DFT results

Q: What does r2SCAN give for P on In's site next to P on In's site in zinc-blende InP (F-43m) (charge -2, C1 symmetry, atom: the other of the defect's two P, with 3 P as neighbours) (remark: further local modes may be missing)?
A: The largest wavenumber from the one-atom partial Hessian (rest of the lattice frozen) is 370 cm-1, the Einstein wavenumber along the intermediate principal axis (all other atoms fixed) is 330 cm-1 and the single-atom vibrational frequency in the softest direction with all other atoms frozen is 269 cm-1.

Task: estimate the optB88-vdW//rev-vdW-DF2 result for RhH(CO)4 adsorbed on Rh(111) precovered with 7.9 CO per nm² (1.01 nm² cell) (remark: the same calculation in rev-vdW-DF2 missed its lab check on clean surfaces; a bond is so stretched that an adsorbate may be little more than its pieces; a ligand is bound by another atom than usual; a pose with a barely broken bond is lower; an adsorbed state may be short-lived; it may split as it lands).
Answer: change in adsorbate binding energy from the clean surface (positive = weakened, negative = strengthened) 1.03 eV

Task: estimate the rev-vdW-DF2 on r2SCAN+rVV10 geometries result for one Kr atom in amorphous phase of GeS2 (at one cell's bottleneck, in a ring of 12 Ge and 12 S atoms, centred 2.74 Å from the nearest atom of the undisturbed glass, closest contact Kr to S 3.21 Å) (remark: not checked against measurements; a learned potential made the glass).
Answer: activation energy for permeation, from the gas phase to the top of the easiest path through the glass 0.30 eV and ETS − E_min for diffusion (TS: highest point of the easiest path through the glass, min: lowest-energy site) 0.62 eV

Task: estimate the RPBE on r2SCAN geometries result for Ir on a lattice site (Ir_{Os}) in osmium (No. 194) (remark: not checked against measurements).
Answer: solution energy of Ir relative to bulk Ir -0.03 eV

Task: estimate the HSE06 on r2SCAN geometries result for an O atom (bonded to 3 In and 1 Zn; 2.89 Å from the defect) at an O vacancy (charge +2; the missing O was bonded to 2 In and 2 Zn; nearest metals Zn at 2.3 Å, Zn at 2.4 Å, In at 2.5 Å, In at 2.6 Å and Zn at 2.9 Å) in amorphous In-Zn oxide (In:Zn = 1:3) (remark: such values missed their lab check; a learned potential made the glass).
Answer: C_Q(¹⁷O) 3.50 MHz

Q: What does r2SCAN give for V_O–N complex near the a-HfO2/a-In2O3 interface (1.3 Å into the a-In2O3 from interface 1) (remark: one site in one model; a nearby site is lower; a lower state of another sort isn't counted; a lower structure may be missing; the passivant doesn't stay bonded at the defect; includes a wider rearrangement of the stack; an unsure charge correction; not checked against measurements)?
A: The energy released on binding a free N atom, with the Fermi level at the valence-band maximum of amorphous In2O3 is 6.30 eV and the binding energy of N relative to a free N atom (positive if bound), Fermi level at midgap of amorphous In2O3 is 4.61 eV.

Q: What does HSE06 on r2SCAN geometries give for a Zn atom (bonded to 5 O; 3.91 Å from the defect) at an O vacancy holding one H (charge -1; as H on metal; the missing O was bonded to 2 Ga and 2 Zn; nearest metals Ga at 1.7 Å, Zn at 2.1 Å, Ga at 2.3 Å, Zn at 2.4 Å and Zn at 2.8 Å) in amorphous GaZnO_x (Ga/Zn = 1/1) (remark: such values missed their lab check; a learned potential made the glass; it may ionize in a larger cell; metals trap two of the electrons)?
A: The ⁶⁷Zn quadrupole coupling constant (C_Q) is 13.1 MHz.

Q: What does ωB97M-V/SMD//B3LYP-D4 give for transition state 1 in the aqueous-phase In–As scission of the InAs model cluster In(OH)2(H2O)-AsH2 by H2SO4 (3 further explicit waters, etchant at 1 mol/L, its parts already together, a path on which the metal first binds the new group; at this point: In-O forms) (remark: the vibrations don't confirm a saddle)?
A: The intrinsic atomic orbital (IAO) charge of the departing arsenic is -0.13 e and the In-O Wiberg bond order (forming bond) is 0.19.